Computed values

1. reaction Ru(dmpd)2(g) + 28 N2O(g) → Ru(s) + 14 CO2(g) + 11 H2(g) + 28 N2(g), dmpd: 2,4-dimethylpentadienyl: RPBE//rev-vdW-DF2 (remark: this method missed its lab check, putting depositions too far uphill) electronic energy change of the reaction, ΔE -65.12 eV, ΔrG at 200 °C, pi = 1 bar for every gas -84.30 eV, ΔrG at 300 °C, pi = 1 bar for every gas -87.62 eV, ΔrG at 400 °C, pi = 1 bar for every gas -91.02 eV